First-principles data

When Sr/Nb-codoped HfO₂ in the antipolar Pbca phase, 3.12 cation% Sr and 6.25 cation% Nb (stress-free, one quasi-random Hf29Nb2SrO64 cell) is calculated with LDA (remark: not checked against measurements), the calculated band gap (counting any defect levels) is 3.08 eV.
When Sc,H-codoped polar orthorhombic ZrO₂ (Pca2₁) with Sc on 6.25% of cation sites and H on 3.12% of anion sites (stress-free, one quasi-random Zr30Sc2O62H2 cell) is calculated with PBEsol (remark: not checked against measurements), the calculated band gap (counting any defect levels) is 3.81 eV.
We ran optB86b-vdW on a bilayer of GaSe-type Ga2SSe (S-Ga-Ga-Se from the bottom) on HfS2 in AbC AbbA stacking (sites lettered from the bottom, anions in capitals, strained to a common lattice) (remark: not checked against measurements) and found that its calculated band gap is 0.95 eV.
When Be/Si co-substituted GaN in the layered hexagonal phase, kept flat, with cation-site fractions of 8.33% and 8.33%, respectively (stress-free, one quasi-random Ga40Be4Si4N48 cell) is calculated with r2SCAN+rVV10 (remark: the same calculation in HSE06 missed its lab check), the calculated band gap (counting any defect levels) is 2.04 eV.